{"compound": "BaMgPH", "space_group": "P3m1", "method": "PET-OMat-S (machine-learned potential)", "elastic stiffness constant C44 [GPa]": 33.58, "isotropic Poisson ratio (VRH)": 0.226, "speed of sound (longitudinal, polycrystalline) [km s⁻¹]": 4.441, "polycrystalline transverse sound velocity [km s⁻¹]": 2.643, "θ_D^el [K]": 313.0}
{"compound": "FrZnAs", "space_group": "P-6m2", "method": "PET-MAD-S 1.6 (machine-learned potential)", "elastic stiffness constant C44 [GPa]": 11.00, "isotropic Poisson ratio (VRH)": 0.263, "speed of sound (longitudinal, polycrystalline) [km s⁻¹]": 3.143, "polycrystalline transverse sound velocity [km s⁻¹]": 1.783, "θ_D^el [K]": 185.6}
{"compound": "ZnO", "method": "DFT-r2SCAN", "elastic stiffness constant C44 [GPa]": 38.07, "isotropic Poisson ratio (VRH)": 0.372, "speed of sound (longitudinal, polycrystalline) [km s⁻¹]": 6.002, "polycrystalline transverse sound velocity [km s⁻¹]": 2.709, "θ_D^el [K]": 399.4, "experiment": "C44 = 42.3 GPa (single crystal), Poisson's ratio = 0.353 (wurtzite, single crystal, 298 K, Hill average from single-crystal constants, ultrasonic pulse), longitudinal speed of sound = 6.4 km/s (zincite), transverse speed of sound = 2.8 km/s (ZnO structure, polycrystal), Debye temperature = 416 K (wurtzite, calorimetric, low-temperature limit)"}
{"compound": "gamma-TiAl", "space_group": "P4/mmm", "method": "PET-OMat-S (machine-learned potential)", "elastic stiffness constant C44 [GPa]": 115.2, "isotropic Poisson ratio (VRH)": 0.263, "speed of sound (longitudinal, polycrystalline) [km s⁻¹]": 7.103, "polycrystalline transverse sound velocity [km s⁻¹]": 4.030, "θ_D^el [K]": 526.9, "experiment": "TiAl (γ, P4/mmm): Poisson's ratio = 0.238"}